DFT (LDA) run on intermetallic TaCuAl in I4mm, No. 107 finished: formation energy per atom = -0.2 eV atom⁻¹